Computed values

According to r2SCAN+rVV10, cubic Al4GaSe4S4 [No. 216] has an incompressibility of 62 GPa. According to PBEsol, Hf2ZrTa4N8 [P2/m] has an incompressibility of 275 GPa. According to PBEsol, monoclinic Zr4O5N2 [No. 12] has an incompressibility of 151 GPa. At the LDA level, rhombohedral MoMg2B4 [No. 166] shows an incompressibility of 155 GPa. According to r2SCAN+U, Li2Mg9HfW4O24 [R3] has an incompressibility of 148 GPa. At the r2SCAN level, tetragonal Al5Ru12Zr9Rb2Sb2 [No. 115] shows an incompressibility of 58 GPa. According to r2SCAN, Zr3BeSi3 [Cmcm] has an incompressibility of 145 GPa. At the r2SCAN+rVV10 level, orthorhombic AlGa3O6 [No. 33] shows an incompressibility of 208 GPa.